1. HfO2 in Pca21, Al on Hf's site next to N on O's site, charge +3, spin 1/2, on the O site with 3 Hf at a mean 2.10 Å, about C1 symmetry, nucleus: Hf with 7 O at 2.06 to 2.29 Å, 3.08 Å from the atom with the most spin: r2SCAN on HSE06 geometries (remark: the electron may be partly the host's own; the isotropic part lacks core polarization) isotropic ¹⁷⁷Hf hyperfine coupling a 21.6 MHz, axial ¹⁷⁷Hf hyperfine coupling b (A∥ = a + 2b) 2.92 MHz